Computed values

DFT (PBEsol) predicts that substitutional silver on the zinc site in ordered Mg0.5Zn0.5O in #31 (substitution level 1/8) has a total spin moment m_s of the cell of 1 μB and a largest on-site spin moment of 0.278 μB.